Calculated properties

r2SCAN + spin-orbit coupling run on rock-salt BaS [Fm-3m], holes finished: Seebeck coefficient at 600 K and a carrier concentration of 1e+18 cm⁻³ = 776 μV K⁻¹, Seebeck coefficient at 600 K and a carrier concentration of 1e+19 cm⁻³ = 578 μV K⁻¹, Seebeck coefficient at 600 K and a carrier concentration of 1e+20 cm⁻³ = 383 μV K⁻¹, Seebeck coefficient at 600 K and a carrier concentration of 1e+21 cm⁻³ = 207 μV K⁻¹